Al3Zr [I4/mmm], off-center Ni on Zr's site, D023 structure | PBEsol (remark: not checked against measurements) | defect formation energy relative to the lowest-energy Ni site at the Al-rich limit where a native defect becomes spontaneous 0.00 eV | defect formation energy relative to the lowest-energy Ni site at the Zr-rich limit where a native defect becomes spontaneous 2.69 eV | ΔE_f relative to the most stable Ni site (midpoint chemical potentials) 0.96 eV
Ru2Al3 [I4/mmm], Ni-on-Al substitution, Al 4e site | PBEsol (remark: not checked against measurements; it's magnetic in only some functionals) | defect formation energy relative to the lowest-energy Ni site at the Ru-rich limit where a native defect becomes spontaneous 0.00 eV | defect formation energy relative to the lowest-energy Ni site at the Al-rich limit where a native defect becomes spontaneous 2.71 eV | ΔE_f relative to the most stable Ni site (midpoint chemical potentials) 0.89 eV
Al3Ti [I4/mmm], Ni-on-Ti substitution, D0₂₂ phase | PBEsol (remark: not checked against measurements) | defect formation energy relative to the lowest-energy Ni site at the Al-rich limit where a native defect becomes spontaneous 0.00 eV | defect formation energy relative to the lowest-energy Ni site at the Ti-rich limit where a native defect becomes spontaneous 1.08 eV | ΔE_f relative to the most stable Ni site (midpoint chemical potentials) 0.00 eV